Calculated properties

* O vacancy near the monoclinic-HfO2(001)/amorphous-SiO2 interface, 2.0 Å deep in the a-SiO2 layer measured from interface 1, bonded to 2 Si: HSE06 (remark: one site in one model; a nearby site is lower; a lower state of another sort isn't counted; this method missed its lab check) ε(+2/0) − E_VBM (monoclinic HfO2) 4.15 eV, (+2/0) charge transition level below the CBM of monoclinic HfO2 1.54 eV, ε(+2/0) − E_VBM, a-SiO2 4.69 eV, depth of the (+2/0) defect level below the conduction band edge of amorphous SiO2 2.78 eV